amorphous SiO2 with 4.1×10¹⁴ OH/cm², reaction O-H* + Hf(NO3)4 → O-Hf(NO3)3* + HNO3 at a full inhibitor layer of (dimethylamino)trimethylsilane (bound by SiMe3(NMe2) + H* → SiC3H9* + C2H7N; 2.8 per nm²), less one molecule per cell,, slab cell with a surface area of 1.45 nm² by r²SCAN+rVV10 (remark: not checked against measurements; one patch of a glass that a learned potential made; the slab has a lower form) => ΔE‡ relative to the separated reactants -0.70 eV, ΔE‡ (from the adsorbed state) 0.34 eV, change in transition-state energy due to the inhibitor (inhibited − uninhibited, most favorable site on each) -0.21 eV, ΔEr for forming the adsorbed products from the non-interacting reactants -0.73 eV, energy of the separated products relative to the separated reactants 0.15 eV
gaseous Hf(OtBu)4, name: tetrakis(tert-butoxo)hafnium by binary-encounter-Bethe (BEB) theory on Hartree-Fock orbitals with an ωB97M-V threshold (remark: not checked against measurements; Hartree-Fock's electronic state may differ from DFT's) => maximum total electron ionization cross section σ_max 51.3 Å², electron impact energy at maximum σ_ion 80 eV
substrate-free brookite-type TiO2 film ((100) orientation, 6 cation layers), Miller indices referred to a 9.2 × 5.4 × 5.1 Å cell, 4 H2O adsorbed per 28 Å² surface cell on each side by r²SCAN+rVV10 (remark: not checked against measurements) => eff. coordination no., cation layer 1 from the surface, avg. of both faces 5.5, eff. coordination no., cation layer 2 from the surface, avg. of both faces 5.9, eff. coordination no., cation layer 3 from the surface, avg. of both faces 5.8
isolated Be⁰–Al⁰ atom pair, lowest-lying state found, measured from the free-atom dissociation limit by scalar-relativistic LDA (remark: not checked against measurements) => pair interaction energy at an interatomic distance of 0.05 Å 10731.3 eV, pair interaction energy at an interatomic distance of 0.07 Å 6872.3 eV, pair interaction energy at an interatomic distance of 0.1 Å 4110.8 eV, pair interaction energy at an interatomic distance of 0.125 Å 2893.3 eV, pair interaction energy at an interatomic distance of 0.15 Å 2131.5 eV, pair interaction energy at an interatomic distance of 0.2 Å 1280.5 eV
BHF2/Mo(321) by rev-vdW-DF2 => change in zero-point energy upon adsorption -0.03 eV, net Bader charge of the adsorbate -0.77 e, work function shift on adsorption at 1 adsorbate per 1.11 nm² 0.17 eV, highest harmonic vibrational frequency of the adsorbate 1538 cm-1
Rh2Si [Pnma], Si on Rh's site paired with one Rh vacancy by r²SCAN + transition-state theory with r²SCAN vibrations (remark: this method missed its lab check on diffusion in compounds) => log10 of the defect diffusion coefficient along the c axis in cm²/s at 300 °C -12.0
clean cobalt (0001) surface, reaction HfCl4 → HfCl3* + Cl* (dissociative adsorption), lateral cell area of 0.84 nm² by RPBE//r²SCAN+rVV10 (remark: r2SCAN+rVV10 missed its lab check on barriers) => transition-state energy relative to the adsorbed state -0.06 eV, ΔETS with reactants at infinite separation as reference 0.05 eV, reverse barrier 0.18 eV, ΔE‡_overall, largest rise from any state to a subsequent one 0.11 eV
Al3Lu [Pm-3m, #221], V_Lu defect by DFT-PBEsol (remark: the same calculation in r2SCAN missed its lab check on diffusion in compounds) => effective formation energy at 300 °C and exact stoichiometry 1.35 eV
otherwise H-covered Si(001)-2×1 with unrebonded SB steps, reaction Si2H5* + H* → SiH2* + SiH4(g) (elimination from an adsorbed fragment; the group's SiH3 leaves with the other site's H) at two neighbouring atoms of a step's edge (Si-Si2H5 and Si-H), 4.73 nm² cell by RPBE//r²SCAN+rVV10 (remark: not checked against measurements) => ΔE to the non-interacting products (reaction energy) 0.70 eV, pre-desorption reaction energy (to adsorbed products) 2.31 eV
clean (0001) surface of ruthenium, HfCl4 adsorbed on a full inhibitor layer of ethanethiol (bound by EtSH → C2H5S* + ½ H2; 6.3 per nm²), less one molecule per cell,, A = 1.57 nm², P = 10 Pa by transition-state theory on r²SCAN+rVV10 (remark: not checked against measurements; with estimated vibrations) => log10 θeq of the intact molecule at 250 °C, neglecting reactions -10.4
one extra H2O molecule (intact or dissociated into two OH groups) in low-density a-InGaZnO4 (5.53 g/cm³), at a site beside a void where it rests at charge 0 as two hydroxyls, with O bonded to In at 2.11 Å, In at 2.16 Å, and O bonded to Ga at 1.89 Å, Zn at 2.02 Å, Fermi level at the conduction band minimum, against water vapour by HISS (remark: a learned potential made the glass; not checked against measurements, and a related check on crystals missed; without dispersion; one site in one model) => E_form, charge state 0 -1.54 eV
solid Cu(C8H5F3NO)2 (C8H5F3NO has SMILES [O-]C(=Cc1ccccn1)C(F)(F)F), molecular crystal, sp. gr. P-1, Z(primitive) = 2 by rev-vdW-DF2 (remark: this method missed its lab check on differences between like compounds; probably too high, as the crystal has no thermal expansion or disorder) => Δ_subS at 298 K and 1 bar 257 J/(mol K)